DFT results

[DFT-PBEsol] WMoCuAl5 (P4/mmm), neutral W vacancy, 32-atom cell, from the pure elements: formation energy E_f = 1.33 eV
[DFT-PBE] Cu2CsBr3 (#63), neutral antisite copper on the bromine sublattice (4-fold site), 24-site supercell, all Δμ = 0 relative to the elemental phases: formation energy E_f = 2.63 eV
[optB88-vdW] MoSnS2Se2 (#156), neutral molybdenum vacancy (site 2 of 2), 36-site supercell, all Δμ = 0 relative to the elemental phases (remark: doubtful: it includes the strain energy of another functional's geometry): formation energy E_f = 4.51 eV
[PBE+D3] Bi2SbTe3 (#156), neutral bismuth vacancy (site 3 of 4), 36-site supercell, all Δμ = 0 relative to the elemental phases (remark: doubtful: it includes the strain energy of another functional's geometry): formation energy E_f = 1.51 eV
[PET-OMAD-S (machine-learned potential)] fcc Ir, neutral iridium interstitial, 27-site supercell, all Δμ = 0 relative to the elemental phases: formation energy E_f = 11.98 eV
[DFT-PBE] GaAlCu2O4 (#164), neutral antisite gallium on the aluminum sublattice, 32-site supercell, all Δμ = 0 relative to the elemental phases: formation energy E_f = 3.01 eV
[DFT-r2SCAN] fluorite-type Al2Pt, neutral antisite aluminum on the platinum sublattice, Al-rich environment, 24 atoms per supercell (remark: doubtful: it includes the strain energy of another functional's geometry): formation energy E_f = 0.10 eV
[DFT (LDA)] NiPdSi (#157), neutral antisite silicon on the nickel sublattice, 27-site supercell, all Δμ = 0 relative to the elemental phases: formation energy E_f = 2.51 eV
[PW91] Zn2Hg2CdTe5 (#44), neutral tellurium vacancy (next to 4 Zn), 30-site supercell, all Δμ = 0 relative to the elemental phases (remark: doubtful: it includes the strain energy of another functional's geometry): formation energy E_f = 2.74 eV
[DFT-PBEsol] SnPt3SSe7 (Pm), neutral Pt vacancy (next to 2 S and 4 Se), 24-atom cell, from the pure elements (remark: doubtful: it includes the strain energy of another functional's geometry): formation energy E_f = 3.06 eV
[DFT-PBE] C15 Al2Ca (#227), neutral antisite aluminum on the calcium sublattice, Al-rich environment, 24 atoms per supercell: formation energy E_f = 0.60 eV
[DFT-PBEsol] In5PAs4 (#8), neutral indium vacancy (site 2 of 5), 30-site supercell, all Δμ = 0 relative to the elemental phases (remark: doubtful): formation energy E_f = 3.18 eV